First-principles data

1. Sc2GaSn3 (I41/amd), (001) surface, 15.1 Å film: TM (remark: doubtful: it includes the strain energy of another functional's geometry) surface energy 1.16 J/m2